First-principles data

crystal & symmetry & system & theory & remark & result \\
\hline
reaction 3 Mo(C6H6)2(g) + 6 SiH2Cl2(g) → Mo3Si(s) + 6 C6H6(g) + SiCl4(g) + 4 SiCl2(g) + 6 H2(g) & - & - & CCSD(T) with measured sublimation enthalpies and rev-vdW-DF2's formation energy of the solid & - & reaction enthalpy at 298 K -0.25 eV \\
Br⁻ formation from gaseous RuO$_2$Br$_2$ by electron-induced ion-pair dissociation, leaving RuO$_2$Br⁺ & - & - & r²SCAN-D4//ωB97X-D3(BJ) & not checked against measurements; a ground state's spin is unsure & thermochemical threshold energy at 0 K 8.79 eV \\
clean NiAl(110) & - & O atom (in OS; bonded to S, and to Al of the surface) of reacted SOCl2 (split into OS (on Al and Ni) and 2 × Cl (on Al and Ni)), θ = 1.08 nm⁻² & PBEsol ΔSCF on r²SCAN+rVV10 geometries & its lab check passed, but had no case like this; other products may be lower & core-level O 1s binding energy (from the Fermi level, calibrated to one measured line) 530.13 eV \\
4-atom Cu cluster on bare bixbyite In2O3(111) & - & minimum-energy configuration found, non-reacted with the surface & r²SCAN+rVV10 & this method missed its lab check; rests on an intact structure that is metastable against reacting with the surface & energy to split into adsorbed clusters of 2 and 2 atoms 1.18 eV \\
short-circuited Rh(111)/Hf$_{0.5}$Zr$_{0.5}$O$_2$(111)/Rh(111) capacitor with the film in the ferroelectric Pca2_1 phase & - & 6 cation planes thick, ordered alloy, fcc Rh strained to fit the film, abrupt single-domain model, polarization counted from cubic fluorite, polarized from bottom to top, with one O vacancy just under cation plane 2 from the bottom (by its place in the cubic fluorite), on a site that is threefold in the bulk, one per 45 Å², neutral cell, planes counted from the interface that the polarization points away from & r²SCAN+rVV10 & not checked against measurements; the defect is spread over several sites & mean cation Bader charge in cation plane 1 2.56 e; mean cation Bader charge in cation plane 2 2.67 e; mean cation Bader charge in cation plane 3 2.67 e; mean cation Bader charge in cation plane 4 2.67 e; mean cation Bader charge in cation plane 5 2.67 e; mean cation Bader charge in cation plane 6 2.54 e \\
Ti-doped m-ZrO$_2$ (P21/c), 6.25 cat% Ti & - & coherent with the (001) plane of the polar phase at +2% biaxial strain, in its own most stable orientation, one SQS supercell (Zr$_{30}$Ti$_2$O$_{64}$) & DFT-PBEsol & not checked against measurements & energy relative to the polar Pca21 film -80.7 meV per formula unit \\
orthorhombic PtSiZr & #62 & r2SCAN-relaxed structure, b < a < c & r²SCAN+SOC & its Fermi surface is small, so slight doping could change this greatly & ballistic conductance per area (across the (111) plane) 0.0547 ×10¹⁵ S/m² \\
the gas-phase dissociative ionization e⁻ + RuH(CO)2 → Ru(CO)2⁺ + H + 2 e⁻ & - & - & B2GP-PLYP-D3(BJ)//ωB97X-D3(BJ) & not checked against measurements & thermochemical threshold energy at 0 K 10.17 eV \\
HCOOH adsorbed on amorphous Si$_3$N$_4$ with 4.3 NH$_2$ and 4.3 NH per nm² & - & associative (non-dissociative) adsorption at 0.86 nm⁻² & RPBE-D3//r²SCAN+rVV10 & not checked against measurements; one small patch, and a learned potential made the glass; the surface is metastable, as it has a lower form & adsorption energy (negative if bound) -0.92 eV \\
cubic InP & #216 & slip by 1/2[1-10] on the (111) plane, shuffle set, free-hole concentration of 2×10²⁰ cm⁻³ & PBEsol on r²SCAN geometries & not checked against measurements & unstable stacking fault energy (relaxed only along the normal) 897 mJ/m² \\
elementary step ScI3* + AlCl2* → AlCl2I* + ScI2* on Al/Sc-terminated Al3Sc(111) & - & - & optB88-vdW//rev-vdW-DF2 & the same calculation in rev-vdW-DF2 missed its lab check; the barrier may be too low, as DFT didn't follow the whole path; a lower minimum lies just before the saddle; the top lies below the separated reactants or products & activation barrier from the separately adsorbed reactants 0.48 eV \\
wurtzite ZnO & P63mc & vacancy of O next to interstitial H, net spin 0 μB at charge +3 and 1 μB at charge +2, in a metastable form at charge +2 & DD-r²SCAN + one-dimensional multiphonon theory with HSE06 coupling & one charge is never the lowest (negative U); the pair isn't bound at some charges; from an extrapolated curve; near or past the s-wave limit, so it only shows fast capture; such values missed their lab check badly, and real capture can be far faster & direct multiphonon capture cross-section at 300 K (electron capture at charge +3) 2.6e-11 cm² \\
reaction Ni(acac)2(g) + Si2H6(g) → NiSi2(s) + 3 C2H2(g) + 4 CO(g) + 7 H2(g) & - & acac: acetylacetonate & ωB97M-V with measured sublimation enthalpies and rev-vdW-DF2's formation energy of the solid & this method missed its lab check & reaction enthalpy at 298 K 8.96 eV \\
gas-phase oxidative insertion of Ir(Me-amd)(CO)$_2$ into SiH$_4$ to form IrH(Me-amd)(SiH$_3$)(CO)$_2$ & - & Me-amd: N,N'-dimethylacetamidinate & transition-state theory with Eckart tunneling on PBE0-D3(BJ)//ωB97X-D3(BJ) & the same calculation in ωB97M-V missed its lab check on rates; may be far slower at low pressure & log10 of the rate constant in cm³ molecule⁻¹ s⁻¹ (100 °C, high-pressure limit) -19.7; log10 of the rate constant in cm³ molecule⁻¹ s⁻¹ (200 °C, high-pressure limit) -18.4; log10 of the rate constant in cm³ molecule⁻¹ s⁻¹ (300 °C, high-pressure limit) -17.6; log10 of the rate constant in cm³ molecule⁻¹ s⁻¹ (400 °C, high-pressure limit) -17.0 \\
non-crystalline In–Ga–Zn oxide with [In]:[Ga]:[Zn] = 2:1:2 & - & O atom (bonded to 2 In and 1 Zn; to 2 In and 2 Zn without the defect; 3.62 Å from the defect) at an O vacancy holding two H (charge +2; as one H on metal and a hydroxyl; the missing O was bonded to 1 In, 1 Ga and 2 Zn; nearest metals Zn at 1.8 Å, Zn at 2.0 Å, Ga at 2.2 Å, In at 2.9 Å and Zn at 3.3 Å) & DFT-r2SCAN & such values missed their lab check; a learned potential made the glass & quadrupole coupling C_Q of ¹⁷O 4.70 MHz; field-gradient asymmetry η 0.28 \\
methyl-terminated amorphous SiO$_2$ with residual OH (2.8 Si-CH$_3$ and 1.4 OH per nm²), a model of SiOCH & - & reaction OH* + aniline → NHPh* + H2O, simulation cell cross-section 1.45 nm² & HSE06-D3(BJ)//r²SCAN+rVV10 & not checked against measurements; one patch of a glass that a learned potential made; the slab may have a lower form & reaction energy (from the separated reactants to the adsorbed products) -0.34 eV; reaction energy (from the separated reactants to the separated products) 0.08 eV; desorption energy of the gaseous product 0.42 eV \\
Ru (0001), bare & - & reaction Ta(NMe2)5 → C10H29N5Ta* + H* (by C-H scission; Ta(NMe2)5 = pentakis(dimethylamido)tantalum) at a full inhibitor layer of bis(dimethylamino)dimethylsilane (bound by SiMe2(NMe2)2 → SiC6H17N2* + ½ H2; 1.9 per nm²), 1.57 nm² slab cell, gas phase at 10 Pa & transition-state theory on r²SCAN+rVV10 & not checked against measurements; an unconfirmed saddle; the inhibitors move aside, over an unknown barrier; with estimated vibrations & Arrhenius activation energy of the reaction from the adsorbed state (250 °C) 1.57 eV; log10 of the prefactor of the reaction from the adsorbed state in s⁻¹ (250 °C) 9.6; log10 of the rate constant of the reaction from the adsorbed state in s⁻¹ (250 °C) -5.6; log10 of the reaction probability per collision (250 °C) -19.3 \\
hexagonal GaN & #186 & N-site S at the (11-20) prism-plane stacking fault, 1/2[1-101] translation, in the +1 charge state & PBEsol on r²SCAN geometries & not checked against measurements & segregation energy (on the site nearest the fault plane, negative if bound) -0.322 eV \\
amorphous In-Ga oxide (In:Ga = 1:1) & - & In atom (bonded to 5 O; 3.15 Å from the defect) at interstitial H (charge -1; as a hydroxyl; nearest metals Ga at 2.6 Å, In at 2.6 Å, In at 2.6 Å, In at 2.7 Å and In at 3.2 Å) & DFT-r2SCAN & not checked against measurements; a learned potential made the glass; it may ionize in a larger cell; metals trap two of the electrons, and in HSE06 such forms are almost never as stable as charge +1; without the cell's charged background, about 0.2 eV higher per unit of positive charge; with the core hole its sign may differ & initial-state In 1s binding-energy shift (relative to its element's mean in the defect-free film) 0.10 eV; initial-state In 1s binding-energy shift (relative to the same atom without the defect) -0.07 eV \\
non-crystalline In–Ga–Zn oxide with [In]:[Ga]:[Zn] = 1:2:1 & - & Ga atom (bonded to 4 O; 2.69 Å from the defect) at interstitial H (charge +1; as a hydroxyl; nearest metals Ga at 2.4 Å, Ga at 2.4 Å, Zn at 2.4 Å, Ga at 2.7 Å and Zn at 2.9 Å) & LAK on r²SCAN geometries & such values missed their lab check; a learned potential made the glass & quadrupole coupling C_Q of ⁷¹Ga -6.9 MHz \\
cubic MgO & #225 & Co substituting for Mg ($\mathrm{Co_{Mg}}$), +1 charge state, excluding phonon scattering by free carriers & HSE06 (partly with r²SCAN force constants) + T-matrix and Boltzmann transport & the same calculation in r2SCAN missed its lab check on dopants that give free carriers; the defect's scattering is probably a little low & threshold defect concentration (lowering the lattice thermal conductivity at 300 K by 10%) 7.3e+19 cm⁻³ \\
amorphous Ga-Zn-O with Ga:Zn = 5:1 & - & O atom (bonded to 3 Ga; 3.24 Å from the defect) at an O vacancy holding one H (charge -1; as H on metal; the missing O was bonded to 3 Ga; nearest metals Ga at 1.5 Å, Ga at 1.7 Å, Ga at 2.1 Å, Ga at 3.2 Å and Ga at 3.4 Å) & HSE06 on r²SCAN geometries & such values missed their lab check; a learned potential made the glass; metals trap two of the electrons, and in HSE06 such forms are almost never as stable as charge +1 & quadrupole coupling C_Q of ¹⁷O 4.31 MHz \\
a regular Si-O bond near the interface of amorphous HfO2 on amorphous SiO2 & - & 1.3 Å into the amorphous SiO2 from interface 1, total charge 0, reaction: Si-O + H2O → Si-OH + H-O & r²SCAN + harmonic transition-state theory & one path at one site in one model; only H's modes are counted; no tunnelling; not checked against measurements & kinetic isotope effect on the forward rate, hydrogen over deuterium (at 125 °C) 1.6; kinetic isotope effect on the forward rate, hydrogen over deuterium (at 400 °C) 1.5; kinetic isotope effect on the reverse rate, hydrogen over deuterium (at 125 °C) 1.5; kinetic isotope effect on the reverse rate, hydrogen over deuterium (at 400 °C) 1.4 \\
an O vacancy near the interface of amorphous HfO2 on amorphous InGaZnO4 & - & 4.1 Å into the amorphous InGaZnO4 from interface 2, at a site bonded to 1 Ga + 3 In, Fermi level at the VBM of amorphous InGaZnO4, against O2 molecules & DFT-HSE06 & one site in one model; not checked against measurements & formation energy (charge +1) 1.06 eV; formation energy (charge 0) 3.59 eV \\
Al(CH3)ClF adsorbed on Al/Ir-terminated IrAl(110) & - & - & RPBE//rev-vdW-DF2 & the same calculation in rev-vdW-DF2 missed its lab check & adsorption energy (negative if bound) -1.15 eV; formation energy (against Al(s), CH4(g), HCl(g), HF(g) and H2(g)) -2.81 eV \\
Ti(NH$_2$)Cl$_3$* → Ti(HCl)(NH)Cl$_2$* on N/Ti-terminated TiN(100) & - & - & rev-vdW-DF2 & - & N-H distance in the transition state (breaking bond) 2.45 Å; Cl-H distance in the transition state (forming bond) 1.30 Å; magnitude of the transition state's imaginary frequency (rigid slab) 190 cm-1; net Bader charge on the adsorbate in the transition state -0.54 e; zero-point correction to the forward barrier -0.18 eV \\
reaction Sn(SiCl$_3$)Cl$_3$(g) → SnCl$_3$(g) + SiCl$_3$(g) & - & - & B2GP-PLYP-D3(BJ)//ωB97X-D3(BJ) & not checked against measurements & bond dissociation energy at 0 K 2.66 eV \\
Si$_{28}$B$_6$P$_4$O$_{75}$ glass (a borophosphosilicate with Si, B and P in the atomic proportions 14:3:2) & - & reaction Si-O + NH3 → Si-NH2 + H-O of one molecule with one Si-O bond, at one 1.65 Å bond selected for low product energy, attacked Si coordinated by 4 O, leaving O by 1 P and 1 Si, Si–O–P angle 137° & PBE0-D3(BJ) on r²SCAN+rVV10 geometries & the glass is a bond-switching model & calculated gap of the cell at Γ (before the molecule comes) 7.73 eV; calculated gap of the cell at Γ (with the molecule beside it, before it reacts) 7.62 eV; calculated gap of the cell at Γ (at the transition state) 6.56 eV; calculated gap of the cell at Γ (in the product) 6.72 eV \\
clean m-ZrO$_2$(-111) & - & surface Zr atom (bonded to 6 O, and to N of the adsorbate; 0.9 Å below the adsorbate-free surface's top heavy atom; one of 2 alike) beside intact adsorbed HfCp(NMe2)3, θ = 0.75 nm⁻² & PBEsol ΔSCF on r²SCAN+rVV10 geometries & its lab check passed, but had no case like this; its calibration, in a metal, may not carry over; less sure for a transition metal in a compound & core-level Zr 3d5/2 binding energy (from the vacuum level of the adsorbate-free surface, calibrated to one measured line) 186.13 eV \\
bare monoclinic HfO2(-111) & - & C atom (bonded to 3 H and N; one of 4 alike) of intact adsorbed SiMe2(NMe2)2, coverage 0.76 per nm² & PBEsol ΔSCF on r²SCAN+rVV10 geometries & its lab check passed, but had no case like this; at best metastable, as a reacted form is lower & core-level C 1s binding energy (from the vacuum level of the adsorbate-free surface, calibrated to one measured line) 291.01 eV \\
a single Mo adatom at a close-packed step, with Mg in every second site of its edge, of Mo(110) & - & - & r²SCAN+rVV10 & this method missed its lab check on metal adatoms; the slab's magnetism may be an artefact; the added element's arrangement is assumed; one such structure, met by chance & adsorption energy from the free atom, once it has entered or rearranged the surface -6.395 eV \\
zinc-blende InSb & - & Ta at an interstitial site ($\mathrm{Ta_{i}}$) & r²SCAN+rVV10 & the spin is unsure; a lower state may be missing & unpaired electrons (charge +2) 3; local moment on the Ta atom (charge +2, in its PAW sphere) 1.67 μB \\